Calculated properties

DFT-r2SCAN gives FePd in C2/m a formation energy of -0.06 eV per atom.

r2SCAN+rVV10 predicts that B2BeCrO12V2 in C2 has a formation energy of -2.37 eV per atom.

r2SCAN+rVV10 predicts that Ba3Ir4B4 in I4/mmm has a formation energy of -0.52 eV per atom.

DFT-r2SCAN predicts that ScCoGa4Ge in P4/mmm has a formation energy of -0.36 eV per atom.

DFT-r2SCAN predicts that MgFeRh2 in Fm-3m has a formation energy of -0.40 eV per atom.

r2SCAN+rVV10 gives S9Se4Ta7 in R3 a formation energy of -1.15 eV per atom.

r2SCAN+rVV10 gives GeKS3Y in Pnma a formation energy of -1.53 eV per atom.

DFT-r2SCAN predicts that F2H2O2Th in P42/mbc has a formation energy of -2.82 eV per atom.

r2SCAN+rVV10 gives As4K12O17 in P1 a formation energy of -1.83 eV per atom.

DFT-r2SCAN gives CsGe4Sr3 in Pmmn a formation energy of -0.58 eV per atom.

r2SCAN+rVV10 gives NiSc2RuTe2 in I-42d a formation energy of -0.88 eV per atom.

DFT-r2SCAN predicts that C6ClS2Sc6Ta3 in P-3m1 has a formation energy of -1.28 eV per atom.

r2SCAN+U+rVV10 gives NiO7SbTc in P-3 a formation energy of -1.50 eV per atom.

r2SCAN+rVV10 gives GaInTe3 in Cc a formation energy of -0.39 eV per atom.

r2SCAN+rVV10 gives Cs2ZnTiSe4 in Fddd a formation energy of -1.36 eV per atom.

DFT-r2SCAN gives SrBi2O6 in P-31m a formation energy of -1.49 eV per atom.